Simulation summary

Compound & Symmetry & System & Functional & Remark & Ionization energy [eV] \\
\hline
TiSn3S2Se6 & Cm, no. 8 & 2D sheet, number of layers: 2 & r2SCAN+D3(BJ) & doubtful & 6.22 \\
In5NP4 & R3m, no. 160 & (11-20) face, 8.1 Å thin film & HISS & - & 5.99 \\
PbCdSe2 & P63mc & (10-10) surface, 11.0 Å film & HSE06@PBE & - & 5.72 \\
BaCrO4 & I41/amd & (110) surface, 8.3 Å film & SCAN+rVV10 & - & 7.08 \\
Zn2ZrF8 & C2/m & (001) surface, 4.3 Å film & SCAN+rVV10 & - & 8.72 \\
In2Se5 & I4/m, no. 87 & (100) face, 10.9 Å thin film & PBEsol & - & 5.91 \\
Ca2HfO4 & Pbam, no. 55 & (100) face, 11.4 Å thin film & HSE06 & - & 6.58 \\
Al2NP & Pmc21 & (110) surface, 6.0 Å film & HISS & - & 6.34 \\